Computed values

According to HSE06, Rh on Zr's site in monoclinic ZrO2 in P21/c (net spin 0 μB at charge -1 and 1 μB at charge -2) (remark: one charge is never the lowest (negative U); such barriers missed their lab check, and real ones can be far lower) has a classical activation energy for electron capture at charge -1, from the CC diagram of 0.00 eV and an electron capture barrier from Marcus theory (initial charge state -1) of 0.00 eV.

According to DD-r²SCAN, a C-on-O substitution in beta-Ga2O3 (O site with 3 Ga ligands, mean bond length 1.91 Å, net spin moment 0 μB when the charge is +2 and 1 μB when it is +1, metastable geometry at charge +1) (remark: one charge is never the lowest (negative U); such barriers missed their lab check, and real ones can be far lower) has a classical activation energy for electron capture at charge +2, from the CC diagram of 0.12 eV and an electron capture barrier from Marcus theory (initial charge state +2) of 0.08 eV.

At the DD-r²SCAN level, Au on Si's site in 4H-SiC in P63mc (on the hexagonal site of Si, net spin 3 μB at charge 0 and 2 μB at charge -1) (remark: from an extrapolated curve; such barriers missed their lab check, and real ones can be far lower) shows a classical activation energy for electron capture at charge 0, from the CC diagram of 2.04 eV.

According to r²SCAN, interstitial Hf in diamond cubic Si in #227 (net magnetization 3 μB (q = +1), 2 μB (q = 0)) (remark: the spin is unsure; from an extrapolated curve; such barriers missed their lab check, and real ones can be far lower) has a classical activation energy for electron capture at charge +1, from the CC diagram of 0.16 eV.

At the r²SCAN level, the complex formed by an Al-site vacancy and an Y-on-Al substitution in wurtzite AlN in #186 (total magnetic moment 2 μB for q = -1 and 1 μB for q = -2, metastable configuration at q = -2) (remark: from an extrapolated curve; such barriers missed their lab check, and real ones can be far lower) shows a classical h⁺ capture barrier (CCD curve crossing, q_initial = -2) of 1.61 eV.

At the HSE06 level, interstitial C in α-quartz O2Si in #154 (net magnetization 1 μB (q = +1), 0 μB (q = 0)) (remark: one charge is never the lowest (negative U); the same atoms are lower as another defect; such barriers missed their lab check, and real ones can be far lower) shows a classical h⁺ capture barrier (CCD curve crossing, q_initial = 0) of 0.47 eV and a Marcus barrier for hole capture in charge state 0 of 0.34 eV.

According to HSE06, an O-site vacancy in polar orthorhombic HfO2 in #29 (O site in a shell of 4 Hf, mean radius 2.18 Å, charge states 0 and -1 with net moments of 0 μB and 1 μB respectively) (remark: such barriers missed their lab check, and real ones can be far lower) has a classical activation energy for electron capture at charge 0, from the CC diagram of 0.00 eV and an electron capture barrier from Marcus theory (initial charge state 0) of 0.00 eV.

At the HISS level, a Se-on-O substitution in α-Al2O3 (net magnetization 1 μB (q = +5), 0 μB (q = +4)) (remark: it has rearranged away from the named sites; an unsure charge correction; such barriers missed their lab check, and real ones can be far lower) shows a classical h⁺ capture barrier (CCD curve crossing, q_initial = +4) of 0.01 eV and a Marcus barrier for hole capture in charge state +4 of 0.01 eV.

At the DD-r²SCAN level, a Fe-on-Si substitution in beta-N4Si3 (net magnetization 5 μB (q = -1), 4 μB (q = -2)) (remark: such barriers missed their lab check, and real ones can be far lower) shows a classical activation energy for electron capture at charge -1, from the CC diagram of 1.76 eV and an electron capture barrier from Marcus theory (initial charge state -1) of 1.51 eV.

According to HISS, an Au-on-Ga substitution in indium gallium zinc oxide InGaZnO4 in #10 (ordered cations, spin moment of 1 μB in the +1 charge state and 0 μB in the 0 charge state) (remark: such barriers missed their lab check, and real ones can be far lower) has a classical activation energy for electron capture at charge +1, from the CC diagram of 0.94 eV, an electron capture barrier from Marcus theory (initial charge state +1) of 0.97 eV, a classical h⁺ capture barrier (CCD curve crossing, q_initial = 0) of 0.00 eV and a Marcus barrier for hole capture in charge state 0 of 0.00 eV.

According to HSE06, Tc on Ga's site in wurtzite GaN in P63mc (net spin 1 μB at charge +1 and 0 μB at charge 0) (remark: from an extrapolated curve; such barriers missed their lab check, and real ones can be far lower) has a classical h⁺ capture barrier (CCD curve crossing, q_initial = 0) of 1.72 eV.

At the DD-r²SCAN level, a S-on-O substitution in c-In2O3 (net magnetization 0 μB (q = +6), 1 μB (q = +5)) (remark: it has rearranged away from the named sites; the same atoms are lower as another defect; a lower electronic state was found; one charge is never the lowest (negative U); an unsure charge correction; one vibration describes it poorly; the host also self-traps holes; such barriers missed their lab check, and real ones can be far lower) shows a classical h⁺ capture barrier (CCD curve crossing, q_initial = +5) of 0.49 eV.